Computed values

We ran r2SCAN-L on GeSi$_{2}$O$_{6}$ in C2/c, no. 15 (element: Si) and found that its average ²⁹Si isotropic magnetic shielding is 419 ppm and its σ(²⁹Si) spread between sites is 0 ppm.